Simulation summary

LDA predicts that a neutral C interstitial defect (C_i) in Hf3ZrN4 (space group Cm) (40-atom cell) has a mean density of states in a window of roughly ±0.4 eV centred on EF of 0.245 states/eV per atom.

rev-vdW-DF2 gives Pb substituting for Ga in GaSbTe3 (space group R3m) (14.3% Pb) a mean density of states in a window of roughly ±0.4 eV centred on EF of 0.396 states/eV per atom.

AM05 predicts that a neutral missing Si atom (VSi) in EuGe2-type calcium disilicide (27-atom cell) has a mean density of states in a window of roughly ±0.4 eV centred on EF of 0.318 states/eV per atom.

PBEsol gives Au3Cu3Sn2 (space group Amm2) a mean density of states in a window of roughly ±0.4 eV centred on EF of 0.279 states/eV per atom.

AM05 gives a neutral missing Si atom (VSi) (site 3 of 5) in Co3Ni2Si10 (space group C2/m) (45-atom cell) a mean density of states in a window of roughly ±0.4 eV centred on EF of 0.292 states/eV per atom.

optB86b-vdW gives IrCuAl2 (space group Cmme) a mean density of states in a window of roughly ±0.4 eV centred on EF of 0.077 states/eV per atom.

PBE+D3(BJ) gives a B dopant on a C site (BC) (site 4 of 4) in Si3C2 (space group R3m) (25% B) a mean density of states in a window of roughly ±0.4 eV centred on EF of 0.215 states/eV per atom.

PBEsol predicts that an Al dopant on a Cd site (AlCd) in Ni2CdO4 (space group I41/a) (1 in 4) has a mean density of states in a window of roughly ±0.4 eV centred on EF of 0.430 states/eV per atom, a spin polarization P close to the Fermi level of 75.02 %, a M_tot per cell of 8.948 μ_B and a highest spin moment of any atom of 0.866 μ_B.

vdW-DF gives a Ga dopant on an Al site (GaAl) in B2 nickel monoaluminide (space group Pm-3m) (12.5% Ga) a mean density of states in a window of roughly ±0.4 eV centred on EF of 0.481 states/eV per atom.

r²SCAN+rVV10 predicts that neutral antisite Sn on the Te sublattice (SnTe) in tin ditelluride (space group I41/amd) (24-atom cell) has a mean density of states in a window of roughly ±0.4 eV centred on EF of 0.438 states/eV per atom.

LDA gives a Nb dopant on a Sn site (NbSn) in SnSiGe2 (space group P3m1) (under +2% of biaxial strain in the (0001) plane, 1 in 9) a mean density of states in a window of roughly ±0.4 eV centred on EF of 0.187 states/eV per atom.

PBE predicts that a neutral Mg vacancy (6-fold site) in Li2Mg3As2S (space group P4/mmm) (32-atom cell) has a mean density of states in a window of roughly ±0.4 eV centred on EF of 0.317 states/eV per atom.

TPSS gives ZrSnH3 (space group Cmcm) a mean density of states in a window of roughly ±0.4 eV centred on EF of 0.196 states/eV per atom.

PBEsol gives Cd3GeS4 (space group R3m) (remark: doubtful) a mean density of states in a window of roughly ±0.4 eV centred on EF of 0.091 states/eV per atom.

LDA predicts that an I dopant on a Se site (I_Se) (site 2 of 2) in W3VS4Se4 (space group P-6m2) (25% I) has a mean density of states in a window of roughly ±0.4 eV centred on EF of 0.342 states/eV per atom, a M_tot per cell of 0.000 μ_B and a highest spin moment of any atom of 0.000 μ_B.

PBEsol predicts that a S dopant on a P site (SP) in MnCoP (space group Pnma) (12.5% S) has a mean density of states in a window of roughly ±0.4 eV centred on EF of 0.519 states/eV per atom, a spin polarization P close to the Fermi level of -23.40 %, a M_tot per cell of 23.31 μ_B and a highest spin moment of any atom of 2.550 μ_B.

PBEsol gives TaCrN2 (space group P-6m2) a mean density of states in a window of roughly ±0.4 eV centred on EF of 0.591 states/eV per atom, a spin polarization P close to the Fermi level of 48.68 % and a highest spin moment of any atom of 0.692 μ_B.

r2SCAN predicts that Pt6Ge2Si (space group P-6) has a mean density of states in a window of roughly ±0.4 eV centred on EF of 0.198 states/eV per atom.

PBE predicts that a neutral missing O atom (VO) (6-fold site) in BaSrNb2O6 (space group P4/mmm) (30-atom cell) has a mean density of states in a window of roughly ±0.4 eV centred on EF of 0.294 states/eV per atom.

PBEsol gives a Nb dopant on a Zr site (NbZr) in ZrTiN2 (space group C2/m) (25% Nb) a mean density of states in a window of roughly ±0.4 eV centred on EF of 0.399 states/eV per atom.

LDA predicts that Zr4CN3 (space group P4/mmm) (under +2.4% of biaxial strain in the (001) plane) has a mean density of states in a window of roughly ±0.4 eV centred on EF of 0.314 states/eV per atom.

LDA predicts that a neutral La vacancy in LaCuGa3 (space group I4mm) (25-atom cell) has a mean density of states in a window of roughly ±0.4 eV centred on EF of 0.395 states/eV per atom.

PBE gives Ti4AlSi3 (space group I4/mmm) a mean density of states in a window of roughly ±0.4 eV centred on EF of 0.640 states/eV per atom.

AM05 gives O substituting for C in Ti2CN (space group R-3m) (1 in 7) a mean density of states in a window of roughly ±0.4 eV centred on EF of 0.320 states/eV per atom.